| Compound | Space group | Method | Mixing enthalpy with respect to R3c InAlO₃ and R3c LuAlO₃ [meV atom⁻¹] |
|---|---|---|---|
| LuInAl₂O₆ | R3 | AM05 | 10.98 |